transition-state theory on r2SCAN+rVV10 gives the reaction SiMe3(NMe2) → SiMe3* + NMe2* (SiMe3(NMe2) = (dimethylamino)trimethylsilane) on Ru(0001), with a full layer of H in fcc hollows (1.01 nm² cell, gas at 10 Pa) (remark: this method missed its lab check on sticking probabilities; another reaction may be faster; the product can fall back, so it assumes a further step that takes 1 s; with estimated vibrations) a log10 of the net rate per site in s⁻¹ at 150 °C, for this reaction in the absence of competing ones of -22.2, a log10 of the net rate per site in s⁻¹ at 250 °C, for this reaction in the absence of competing ones of -20.5, a log10 of the net rate per site in s⁻¹ at 350 °C, for this reaction in the absence of competing ones of -19.3 and a log10 of the net rate per site in s⁻¹ at 450 °C, for this reaction in the absence of competing ones of -18.5. transition-state theory on HSE06-D3(BJ)//r2SCAN+rVV10 gives the reaction O-H* + Ru(dmpd)2 → O-Ru(dmpd)* + Hdmpd (Ru(dmpd)2 = bis(2,4-dimethylpentadienyl)ruthenium) at a full inhibitor layer of bis(dimethylamino)dimethylsilane (bound by SiMe2(NMe2)2 + H* → SiC4H12N* + C2H7N; 2.1 per nm²) on amorphous SiO2 with 4.1 OH per nm² (1.45 nm² cell, gas at 10 Pa) (remark: not checked against measurements; from a constrained structure, not a true saddle; one patch of a glass that a learned potential made; the separated products may be too high; the slab has a lower form; with estimated vibrations) a log10 of the net rate per site in s⁻¹ at 150 °C, for this reaction in the absence of competing ones of -15.9, a log10 of the net rate per site in s⁻¹ at 250 °C, for this reaction in the absence of competing ones of -13.1 and a log10 of the net rate per site in s⁻¹ at 350 °C, for this reaction in the absence of competing ones of -11.3.